| Formula | Space group | System | Functional | Remark | Result |
|---|---|---|---|---|---|
| PtRu2O6 (platinum ruthenium oxide) | P-3m1, trigonal | - | r2SCAN meta-GGA | - | rms atomic displacement of platinum per Cartesian direction at 298 K 0.048 Å; rms atomic displacement of ruthenium per Cartesian direction at 298 K 0.051 Å; rms atomic displacement of oxygen per Cartesian direction at 298 K 0.068 Å |
| Sc2Se3 | Immm | at 600 K | r2SCAN meta-GGA | - | frequency at 50% cumulative lattice thermal conductivity for 100 nm grains 80 cm⁻¹; frequency at 90% cumulative lattice thermal conductivity for 100 nm grains 169 cm⁻¹ |
| Hf3Cu4Ge2 (hafnium copper germanide) | P-62m, hexagonal | - | PBEsol with spin–orbit coupling | - | electrical resistivity at 300 K 65.0 μΩ cm |
| Ga4SnSb2Se | I-42m | electrons | r²SCAN with spin–orbit coupling | The undoped crystal's own electrons and holes change the coefficient by 10 μV/K or more up to 10¹⁸ per cm³ at 600 K and up to 10¹⁹ at 900 K, and the second set's often at heavier doping and lower temperature too. Those values hang on the gap, and on giving electrons and holes the same relaxation time. r2SCAN usually makes a gap too narrow. HSE06 gives these bands a gap of 0.59 eV | thermopower at 900 K for a doping level of 1e+18 cm⁻³ -172 uV/K; thermopower at 900 K for a doping level of 1e+19 cm⁻³ -234 uV/K; thermopower at 900 K for a doping level of 1e+20 cm⁻³ -138 uV/K |